- native oxide of tungsten, modeled as amorphous WO₃ with 4.1 OH per nm², reaction Ru(C6H6)(chd) → C12H13Ru* + H* (by C-H scission; Ru(C6H6)(chd) = (benzene)(1,3-cyclohexadiene)ruthenium), slab cell with a surface area of 1.46 nm²: optB88-vdW//r²SCAN+rVV10 (remark: r2SCAN+rVV10 missed its lab check on barriers; a lower path may exist; one patch of a glass that a learned potential made) surface reaction barrier starting from the adsorbed state 1.59 eV, TS energy relative to separated reactants 0.44 eV
- amorphous ternary oxide containing indium and gallium in a mole ratio of 1 to 2, O vacancy (charge +1; the missing O was bonded to 2 Ga; nearest metals Ga at 1.7 Å, Ga at 1.9 Å, Ga at 2.6 Å, In at 3.3 Å and In at 3.6 Å): LAK on r²SCAN geometries (remark: not checked against measurements; a learned potential made the glass; this form is never the stable one in HSE06) rms width of the whole ESR spectrum from In, Ga and H hyperfine coupling 54.8 mT, root-mean-square width of the entire electron spin resonance spectrum arising from indium, gallium and hydrogen hyperfine interactions (neglecting the nucleus that broadens it most) 29.5 mT, spin-density participation ratio normalised to a cell of about 180 atoms 0.044
- CCHC on Si-terminated TiSi(210) (b < c < a setting): rev-vdW-DF2 (remark: this method missed its lab check) formation energy relative to CH₄(g) and H₂(g) 4.06 eV
- F-43m SiGe containing 3.7×10²⁰ cm⁻³ of N_Si defects (1.56% of Si sites), periodically doped ordered alloy, neutral impurities, r2SCAN cell parameters from before doping, excluding SOC: r²SCAN (remark: not checked against measurements) CB velocity ratio (doped/undoped, corrected for zone folding, at the EF expected for 1 e⁻ per dopant) 0.95, spectral weight of the unfolded conduction band at the level corresponding to one electron per dopant 92 %, N character of the conduction band at the Fermi level corresponding to one electron per dopant 1.3 %, projected weight of the undoped conduction band on the atom to be replaced, at the level one electron per dopant would reach 0.7 %
- Ir(111) with a quarter monolayer of O adsorbed at fcc hollows in a (2×2) pattern, C atom (bonded to 3 H and Si; C-Si 1.86 Å; one of 3 alike) of intact adsorbed SiMe4, 0.98 nm⁻² coverage: PBEsol ΔSCF on r²SCAN+rVV10 geometries (remark: not checked against measurements; the hole is probably overscreened in this small cell) core-level C 1s binding-energy shift (relative to C bonded to 3 H and Si in gaseous SiMe4, after adding the adsorbate-free surface's work function) -0.51 eV
- InGaZnO₄ (space group R3m) with 1.56% F substitution on the O sublattice (7.7×10²⁰ cm⁻³), crystal with Ga and Zn in separate layers, periodic array of neutral dopants, site beside 1 Ga and 3 Zn, at the undoped r2SCAN lattice, site symmetry 3m, no spin-orbit coupling: TASK on r²SCAN geometries (remark: not checked against measurements; another form is close in energy, and other methods may prefer it) rigid-band EF − E_CBM of the pure host at equal electron concentration 0.918 eV, g(EF) of the undoped host in the rigid-band model at equal electron concentration 1.5e+21 per eV per cm³
- amorphous InGaZnO_x (In/Ga/Zn molar ratio 4/1/1), O atom (bonded to 2 In, 1 Ga and 1 Zn; 3.52 Å from the defect) at an O vacancy holding one H (charge -1; as H on metal; the missing O was bonded to 3 In and 1 Zn; nearest metals Ga at 1.7 Å, In at 1.7 Å, In at 2.5 Å, In at 2.9 Å and Zn at 3.2 Å): LAK on r²SCAN geometries (remark: such values missed their lab check; a learned potential made the glass; metals trap two of the electrons, and in HSE06 such forms are almost never as stable as charge +1) ¹⁷O quadrupolar coupling constant C_Q -2.08 MHz
- gadolinium and niobium co-doped ZrO₂, antipolar orthorhombic phase (Pbca), at 6.25% and 6.25% of cation sites, respectively, 0 GPa, Zr₂₈Gd₂Nb₂O₆₄ quasirandom supercell, single configuration: GGA-PBEsol (remark: not checked against measurements) energy referenced to the polar Pca21 structure -10.3 meV per formula unit